Compound & Space group & System & Theory & Remark & Result & lab value \\
\hline
H & P63/mmc, No. 194 & under 1 GPa pressure & r²SCAN+D3(BJ) & doubtful: two programs disagree under rVV10 & calculated minimum direct band gap 8.590 eV & H2 (solid, P63/mmc) at ambient pressure: band gap = 15.0 eV (solid molecular hydrogen) \\
Mg3N4SnSr & Cm, No. 8 & +1.5% biaxial strain parallel to (001) & WC & - & calculated minimum direct band gap 1.067 eV & - \\
AuBiO8W2 & I-4, No. 82 & - & WC & - & calculated minimum direct band gap 1.585 eV & - \\
ilmenite CdO3Sn & R-3, No. 148 & uniaxial [11-20] strain of -1.5% & HSE06 & - & calculated minimum direct band gap 2.901 eV; E(ε) − E(0) 1.635 meV atom⁻¹; σ_uniaxial (tensile > 0) -2.648 GPa & unstrained CdO3Sn (ilmenite, R-3): band gap = 3.07 eV \\